Q: What does r2SCAN+rVV10 give for one N2 molecule in p-OSG (SiCOH) with 2 CH3 per 3 Si (cell composition Si27C18O45H54) (at the TS, bottleneck of one cell, d(center–nearest atom) = 2.87 Å in the unperturbed host, guest–host d_min = 2.90 Å for N···H) (remark: the glass is a bond-switching model; a lower path may be missing; the top is approximate, as no saddle converged)?
A: The Bader charge of the molecule is 0.00 e, the bond length in the molecule is 1.112 Å, the largest displacement of an atom of the glass is 0.10 Å and the strain energy of the glass is 0.00 eV.

Task: estimate the r2SCAN+rVV10 result for one NO molecule in hydrogenated silicon nitride glass (SiN:H, H atomic fraction 20%) represented by Si44N62H26 (solute at rest in its lowest-energy site in one amorphous cell, centred 2.8 Å from the nearest atom of the solute-free host, minimum solute–host separation r(N–H) = 2.39 Å) (remark: the glass is a bond-switching model; the search can miss sites where the gas takes an electron or reacts).
Answer: Bader charge of the molecule -0.06 e, share of the free molecule's spin that stays on it 0.97, bond length in the molecule 1.169 Å, largest displacement of an atom of the glass 0.07 Å and strain energy of the glass 0.01 eV

Q: What does r2SCAN+rVV10 give for one H2 molecule in glassy phosphosilicate network of composition Si32P4O74 with 0.125 P atoms per Si (solute at rest in its lowest-energy site in one amorphous cell, centred 2.97 Å from the nearest atom of the solute-free host, minimum solute–host separation r(H–O) = 2.61 Å) (remark: the glass is a bond-switching model)?
A: The Bader charge of the molecule is 0.00 e, the bond length in the molecule is 0.746 Å, the largest displacement of an atom of the glass is 0.04 Å and the strain energy of the glass is 0.00 eV.

Task: estimate the r2SCAN+rVV10 result for one N2 molecule in amorphous phase of Si4O5N2 (at one cell's bottleneck, in a ring of 6 Si, 3 N and 3 O atoms, centred 1.89 Å from the nearest atom of the undisturbed glass, closest contact N to O 2.50 Å, at the transition state) (remark: a learned potential made the glass).
Answer: Bader charge of the molecule -0.07 e, bond length in the molecule 1.111 Å, largest displacement of an atom of the glass 0.64 Å and strain energy of the glass 0.49 eV

Q: What does r2SCAN+rVV10 give for one H2 molecule in non-crystalline SiBCN with 8 atom % H (represented by Si28B24N54C8H10) (static geometry at the minimum-energy site of one simulation cell, centre 2.82 Å from the closest atom of the guest-free glass, closest contact H···H = 2.68 Å) (remark: the glass is a bond-switching model; for the intact gas, which may also react with the glass)?
A: The Bader charge of the molecule is 0.00 e, the bond length in the molecule is 0.749 Å, the largest displacement of an atom of the glass is 0.02 Å and the strain energy of the glass is 0.00 eV.

Task: estimate the r2SCAN+rVV10 result for one CO molecule in amorphous SiO2 (at one cell's bottleneck, in a ring of 9 Si and 9 O atoms, centred 2.25 Å from the nearest atom of the undisturbed glass, closest contact C to O 2.56 Å, at the transition state) (remark: a learned potential made the glass).
Answer: Bader charge of the molecule -0.02 e, bond length in the molecule 1.140 Å, largest displacement of an atom of the glass 0.33 Å and strain energy of the glass 0.34 eV

Q: What does r2SCAN+rVV10 give for one N2 molecule in organosilicate glass (SiCOH) with one methyl group to each Si (modelled as Si22C22O33H66) (at one cell's bottleneck, centred 1.95 Å from the nearest atom of the undisturbed glass, closest contact N to H 2.54 Å, at the transition state) (remark: the glass is a bond-switching model; the top is approximate, as no saddle converged)?
A: The Bader charge of the molecule is -0.01 e, the bond length in the molecule is 1.112 Å, the largest displacement of an atom of the glass is 1.25 Å and the strain energy of the glass is 0.17 eV.

Task: estimate the r2SCAN+rVV10 result for one triplet O2 molecule in a-C:H with 36 at.% H (modeled as C96H54) (one cell's bottleneck, TS, ring atoms: 17 C, center to nearest atom of undisturbed glass: 1.63 Å, shortest contact: O–H 1.96 Å) (remark: the glass is a bond-switching model; the search can miss sites where the gas takes an electron or reacts; a lower path may be missing).
Answer: Bader charge of the molecule -0.26 e, share of the free molecule's spin that stays on it 0.86, bond length in the molecule 1.250 Å, largest displacement of an atom of the glass 0.64 Å and strain energy of the glass 0.56 eV

Task: estimate the r2SCAN+rVV10 result for one N2 molecule in amorphous Si3N4 (at one cell's lowest site, centred 2.52 Å from the nearest atom of the undisturbed glass, closest contact N to N 2.39 Å, at rest) (remark: a learned potential made the glass; for the intact gas, which may also react with the glass).
Answer: Bader charge of the molecule -0.18 e, bond length in the molecule 1.119 Å, largest displacement of an atom of the glass 0.13 Å and strain energy of the glass 0.19 eV

Q: What does r2SCAN+rVV10 give for one H2 molecule in amorphous phase of HfO2 (solute at rest in its lowest-energy site in one amorphous cell, centred 2.14 Å from the nearest atom of the solute-free host, minimum solute–host separation r(H–O) = 2.08 Å) (remark: a learned potential made the glass; bonds of the glass change; for the intact gas, which may also react with the glass)?
A: The Bader charge of the molecule is -0.03 e, the bond length in the molecule is 0.750 Å, the largest displacement of an atom of the glass is 0.63 Å and the strain energy of the glass is 0.06 eV.

Task: estimate the r2SCAN+rVV10 result for one triplet O2 molecule in hydrogenated amorphous SiC with 42 atomic percent hydrogen (simulated as Si40C44H60) (TS structure at one cell's bottleneck, ring: 9 Si and 9 C, center to nearest atom of undisturbed glass: 1.66 Å, shortest contact: O–H 1.87 Å) (remark: the glass is a bond-switching model; the search can miss sites where the gas takes an electron or reacts).
Answer: Bader charge of the molecule -0.26 e, share of the free molecule's spin that stays on it 0.86, bond length in the molecule 1.251 Å, largest displacement of an atom of the glass 0.47 Å and strain energy of the glass 0.49 eV

Task: estimate the r2SCAN+rVV10 result for one H2O molecule in amorphous phase of Al2SiO5 (at the TS, bottleneck of one cell, d(center–nearest atom) = 1.8 Å in the unperturbed host, guest–host d_min = 1.56 Å for H···O) (remark: a learned potential made the glass; bonds of the glass change; for the intact gas, which may also react with the glass).
Answer: Bader charge of the molecule -0.04 e, longest bond length in the molecule 0.985 Å, largest displacement of an atom of the glass 0.76 Å, strain energy of the glass 1.43 eV and strain energy that stays once the gas is removed 0.15 eV

Task: estimate the r2SCAN+rVV10 result for one Cl2 molecule in sp²-bonded amorphous BN (solute at rest in its lowest-energy site in one amorphous cell, centred 2.63 Å from the nearest atom of the solute-free host, minimum solute–host separation r(Cl–N) = 2.25 Å) (remark: the glass is a bond-switching model; for the intact gas, which may also react with the glass).
Answer: Bader charge of the molecule -0.24 e, bond length in the molecule 2.088 Å, largest displacement of an atom of the glass 0.30 Å and strain energy of the glass 0.34 eV

Q: What does r2SCAN+rVV10 give for one NO molecule in non-crystalline SiOCN with 11 atom % H (represented by Si40O40N18C10H14) (at one cell's bottleneck, in a ring of 8 Si, 1 C, 2 N and 5 O atoms, centred 2.2 Å from the nearest atom of the undisturbed glass, closest contact O to H 2.24 Å, at the transition state) (remark: the glass is a bond-switching model; the search can miss sites where the gas takes an electron or reacts; the top is approximate, as no saddle converged)?
A: The Bader charge of the molecule is -0.04 e, the share of the free molecule's spin that stays on it is 0.96, the bond length in the molecule is 1.168 Å, the largest displacement of an atom of the glass is 0.15 Å and the strain energy of the glass is 0.06 eV.

Task: estimate the r2SCAN+rVV10 result for one triplet O2 molecule in borophosphosilicate glass (BPSG) with 3 B and 2 P atoms per 14 Si atoms (Si28B6P4O75 cell) (at one cell's bottleneck, in a ring of 5 Si, 1 B, 1 P and 7 O atoms, centred 1.99 Å from the nearest atom of the undisturbed glass, closest contact O to O 2.50 Å, at the transition state) (remark: the glass is a bond-switching model; the search can miss sites where the gas takes an electron or reacts).
Answer: Bader charge of the molecule -0.04 e, share of the free molecule's spin that stays on it 0.98, bond length in the molecule 1.225 Å, largest displacement of an atom of the glass 0.51 Å and strain energy of the glass 0.31 eV

Task: estimate the r2SCAN+rVV10 result for one H2O molecule in amorphous AlN (at one cell's lowest site, centred 2.48 Å from the nearest atom of the undisturbed glass, closest contact H to N 1.62 Å, at rest) (remark: a learned potential made the glass; bonds of the glass change; for the intact gas, which may also react with the glass).
Answer: Bader charge of the molecule -0.19 e, longest bond length in the molecule 1.028 Å, largest displacement of an atom of the glass 0.69 Å, strain energy of the glass 1.02 eV and strain energy that stays once the gas is removed 0.14 eV

Task: estimate the r2SCAN+rVV10 result for one NO molecule in a-Si:H with 10 at.% H (H12Si108 model) (solute at rest in its lowest-energy site in one amorphous cell, centred 2.74 Å from the nearest atom of the solute-free host, minimum solute–host separation r(O–H) = 2.59 Å) (remark: a learned potential made the glass; the search can miss sites where the gas takes an electron or reacts; for the intact gas, which may also react with the glass).
Answer: Bader charge of the molecule -0.14 e, share of the free molecule's spin that stays on it 0.96, bond length in the molecule 1.174 Å, largest displacement of an atom of the glass 0.04 Å and strain energy of the glass 0.01 eV

Q: What does r2SCAN+rVV10 give for one triplet O2 molecule in amorphous phase of HfSiO4 (at one cell's bottleneck, in a ring of 3 Hf, 4 Si and 7 O atoms, centred 1.88 Å from the nearest atom of the undisturbed glass, closest contact O to O 2.37 Å, at the transition state) (remark: a learned potential made the glass; bonds of the glass change; the search can miss sites where the gas takes an electron or reacts; the energy may include a settling of the glass)?
A: The Bader charge of the molecule is -0.05 e, the share of the free molecule's spin that stays on it is 0.97, the bond length in the molecule is 1.222 Å, the largest displacement of an atom of the glass is 0.69 Å and the strain energy of the glass is 0.80 eV.

Q: What does r2SCAN+rVV10 give for one H2 molecule in amorphous phase of Ga2O3 (solute at rest in its lowest-energy site in one amorphous cell, centred 2.66 Å from the nearest atom of the solute-free host, minimum solute–host separation r(H–O) = 2.35 Å) (remark: a learned potential made the glass; for the intact gas, which may also react with the glass)?
A: The Bader charge of the molecule is -0.01 e, the bond length in the molecule is 0.751 Å, the largest displacement of an atom of the glass is 0.04 Å and the strain energy of the glass is 0.01 eV.

Task: estimate the r2SCAN+rVV10 result for one H2 molecule in amorphous phase of ZrO2 (solute at rest in its lowest-energy site in one amorphous cell, centred 2.45 Å from the nearest atom of the solute-free host, minimum solute–host separation r(H–O) = 2.38 Å) (remark: a learned potential made the glass; for the intact gas, which may also react with the glass).
Answer: Bader charge of the molecule -0.01 e, bond length in the molecule 0.750 Å, largest displacement of an atom of the glass 0.11 Å and strain energy of the glass 0.04 eV

Q: What does r2SCAN+rVV10 give for one H2 molecule in amorphous SiO2 with one OH group to six Si (modelled as Si36O75H6) (at one cell's bottleneck, in a ring of 10 Si and 10 O atoms, centred 1.65 Å from the nearest atom of the undisturbed glass, closest contact H to H 2.01 Å, at the transition state) (remark: the glass is a bond-switching model)?
A: The Bader charge of the molecule is 0.01 e, the bond length in the molecule is 0.740 Å, the largest displacement of an atom of the glass is 0.83 Å and the strain energy of the glass is 0.20 eV.

Task: estimate the r2SCAN+rVV10 result for one H2 molecule in amorphous phase of Al3O3N (transition-state structure in a ring of 5 Al, 1 N and 4 O atoms at the bottleneck of a single cell, with a closest contact of 1.40 Å (H–O), centered 1.59 Å from the nearest atom in the unperturbed amorphous network) (remark: a learned potential made the glass; for the intact gas, which may also react with the glass).
Answer: Bader charge of the molecule -0.12 e, bond length in the molecule 0.820 Å, largest displacement of an atom of the glass 0.45 Å and strain energy of the glass 0.85 eV

Task: estimate the r2SCAN+rVV10 result for one H2O molecule in organosilicate glass (SiCOH) with CH3/Si = 1/3 (Si30C10O55H30 model) (at the transition state in the bottleneck of one simulation cell, within a ring of 10 Si and 10 O, centered 2.58 Å from the nearest atom of the unperturbed glass, shortest contact H···O 1.86 Å) (remark: the glass is a bond-switching model).
Answer: Bader charge of the molecule -0.03 e, longest bond length in the molecule 0.965 Å, largest displacement of an atom of the glass 0.37 Å and strain energy of the glass 0.12 eV

Q: What does r2SCAN+rVV10 give for one H2O molecule in amorphous phase of La2O3 (solute at rest in its lowest-energy site in one amorphous cell, centred 2.64 Å from the nearest atom of the solute-free host, minimum solute–host separation r(H–O) = 1.54 Å) (remark: a learned potential made the glass; for the intact gas, which may also react with the glass; a structure isn't fully relaxed)?
A: The Bader charge of the molecule is -0.09 e, the longest bond length in the molecule is 1.037 Å, the largest displacement of an atom of the glass is 0.29 Å and the strain energy of the glass is 0.30 eV.

Task: estimate the r2SCAN+rVV10 result for one HCl molecule in amorphous silicon oxyfluoride (SiOF) whose F atomic fraction is 7% (represented by Si36F8O68) (at the transition state in the bottleneck of one simulation cell, within a ring of 8 Si and 8 O, centered 2.35 Å from the nearest atom of the unperturbed glass, shortest contact H···O 1.61 Å) (remark: the glass is a bond-switching model).
Answer: Bader charge of the molecule -0.03 e, bond length in the molecule 1.300 Å, largest displacement of an atom of the glass 0.45 Å and strain energy of the glass 0.45 eV

Task: estimate the r2SCAN+rVV10 result for one CO2 molecule in Si32C16O48H32 supercell representing OSG (SiCOH) with one CH2 bridge per three oxygen bridges (at one cell's bottleneck, in a ring of 8 Si and 8 O atoms, centred 2.13 Å from the nearest atom of the undisturbed glass, closest contact O to H 2.10 Å, at the transition state) (remark: the glass is a bond-switching model).
Answer: Bader charge of the molecule -0.04 e, longest bond length in the molecule 1.170 Å, largest displacement of an atom of the glass 0.62 Å and strain energy of the glass 0.16 eV

Q: What does r2SCAN+rVV10 give for one N2 molecule in hydrogenated amorphous silicon carbonitride (SiCN:H) with 21% H (modelled as Si46N32C26H28) (at one cell's bottleneck, in a ring of 9 Si, 4 C and 5 N atoms, centred 1.38 Å from the nearest atom of the undisturbed glass, closest contact N to H 1.92 Å, at the transition state) (remark: the glass is a bond-switching model; for the intact gas, which may also react with the glass)?
A: The Bader charge of the molecule is -0.08 e, the bond length in the molecule is 1.113 Å, the largest displacement of an atom of the glass is 0.91 Å and the strain energy of the glass is 1.03 eV.

Task: estimate the r2SCAN+rVV10 result for one HF molecule in amorphous silicon oxycarbide with 9% C and no H (modelled as Si42C10O64) (at one cell's bottleneck, in a ring of 13 Si, 1 C and 12 O atoms, centred 2.87 Å from the nearest atom of the undisturbed glass, closest contact H to O 2.29 Å, at the transition state) (remark: the glass is a bond-switching model; for the intact gas, which may also react with the glass; a lower path may be missing).
Answer: Bader charge of the molecule -0.01 e, bond length in the molecule 0.935 Å, largest displacement of an atom of the glass 0.03 Å and strain energy of the glass 0.03 eV

Q: What does r2SCAN+rVV10 give for one H2 molecule in amorphous phase of Nb2O5 (at the transition state in the bottleneck of one simulation cell, within a ring of 5 Nb and 5 O, centered 2.12 Å from the nearest atom of the unperturbed glass, shortest contact H···O 2.22 Å) (remark: a learned potential made the glass)?
A: The Bader charge of the molecule is 0.01 e, the bond length in the molecule is 0.738 Å, the largest displacement of an atom of the glass is 0.22 Å and the strain energy of the glass is 0.11 eV.

Q: What does r2SCAN+rVV10 give for one H2O molecule in SiOₓ glass (x = 1.75, simulated as Si40O70) (solute at rest in its lowest-energy site in one amorphous cell, centred 2.71 Å from the nearest atom of the solute-free host, minimum solute–host separation r(H–O) = 1.90 Å) (remark: the glass is a bond-switching model)?
A: The Bader charge of the molecule is 0.00 e, the longest bond length in the molecule is 0.973 Å, the largest displacement of an atom of the glass is 0.12 Å and the strain energy of the glass is 0.08 eV.